Computed values

compound & symmetry & case & functional & theoretical energy band gap [eV] \\
\hline
Sn4SSeTe6 & Pm & - & rev-vdW-DF2 & 0.00 \\
Cs2LaTe6YZn2 & #12 & uniaxial [001] strain of +2%, laterally clamped & r2SCAN meta-GGA & 1.92 \\